Simulation summary

Q: What does r²SCAN give for intermetallic LaTi2NiPd in I4mm?
A: The ΔEf is -0.35 eV atom⁻¹.

Q: What does GGA-PBEsol give for Ti3Ir2AuGa2Al in Amm2?
A: The ΔEf is -0.71 eV atom⁻¹.

Q: What does GGA-PBEsol give for intermetallic Ba2SrCaAu in P4/mmm?
A: The ΔEf is -0.29 eV atom⁻¹.

Task: estimate the PET-OMat-S (machine-learned potential) result for the rubidium potassium phosphide RbK5P2 in P3m1.
Answer: ΔEf -0.21 eV atom⁻¹

Task: estimate the PET-OMAD-S (machine-learned potential) result for the yttrium scandium zirconium phosphide Y2ScZrP4 in P2/m.
Answer: ΔEf -1.60 eV atom⁻¹

Task: estimate the r²SCAN+SOC result for Ti2NbB2 in P4/mbm.
Answer: ΔEf -0.61 eV atom⁻¹

Experimentally, Zn2SiO4 (R-3) has a formation enthalpy of -1636.7 kJ/mol (298 K).
Q: What does SevenNet-0 (machine-learned potential) give for Zn2SiO4 in I-42d?
A: The ΔEf is -2.06 eV atom⁻¹.

Q: What does optB86b-vdW give for Ge2InSbSe5 in R3m (remark: doubtful: it includes the strain energy of another functional's geometry)?
A: The ΔEf is -0.31 eV atom⁻¹.

Q: What does HSE give for intermetallic Au4In7Sn in P-43m?
A: The ΔEf is -0.25 eV atom⁻¹.

Task: estimate the GGA-PBEsol result for the strontium manganese cobalt phosphide SrMnCoP2 in I-4m2.
Answer: ΔEf -0.92 eV atom⁻¹

Task: estimate the r²SCAN+D3(BJ) result for intermetallic BaPtIn3 in I4mm.
Answer: ΔEf -0.68 eV atom⁻¹

Q: What does GGA-PBEsol give for Ta2AlCo5 in C222?
A: The ΔEf is -0.25 eV atom⁻¹.

Experimentally, ZnSiAs2 (I-42d) has a formation enthalpy of -92.9 kJ/mol.
Q: What does r²SCAN+D3(BJ) give for zinc silicon diarsenide (ZnSiAs2) in Pna21 (remark: doubtful: it includes the strain energy of another functional's geometry)?
A: The ΔEf is -0.26 eV atom⁻¹.

Q: What does SCAN give for intermetallic AgCu3Ga2 in P3m1?
A: The ΔEf is 0.04 eV atom⁻¹.

Task: estimate the MS1 result for the francium barium strontium fluoride Fr2BaSrF6 in Fm-3m.
Answer: ΔEf -3.38 eV atom⁻¹

In experiments on TiO2 (phase not stated), the formation enthalpy is -944 kJ/mol (298 K).
Q: What does r²SCAN+D3(BJ) give for hollandite titania (remark: doubtful: it includes the strain energy of another functional's geometry)?
A: The ΔEf is -3.26 eV atom⁻¹.

Q: What does HSE give for Sc2SeS in P63/mmc?
A: The ΔEf is -1.96 eV atom⁻¹.

Q: What does PET-OMat-S (machine-learned potential) give for Y2Fe4Si3Ge in Amm2?
A: The ΔEf is -0.63 eV atom⁻¹.

Task: estimate the r²SCAN-L result for Ti2NbGe6 in C222.
Answer: ΔEf -0.31 eV atom⁻¹

Q: What does GGA-PBEsol give for PdGa2 in I4/mcm?
A: The ΔEf is -0.44 eV atom⁻¹.

Q: What does r²SCAN+SOC give for LiCuHgSnS4 in I-4?
A: The ΔEf is -0.65 eV atom⁻¹.

Q: What does PET-OMat-S (machine-learned potential) give for intermetallic NbCu3 in P4/nmm?
A: The ΔEf is 0.04 eV atom⁻¹.

Q: What does HSE give for Al5As2Bi3 in R3m?
A: The ΔEf is -0.20 eV atom⁻¹.

In the lab, Ga2Se3 (phase not stated) shows a formation enthalpy of -406 kJ/mol.
Q: What does r²SCAN+SOC give for digallium triselenide (Ga2Se3) in I41md?
A: The ΔEf is -0.69 eV atom⁻¹.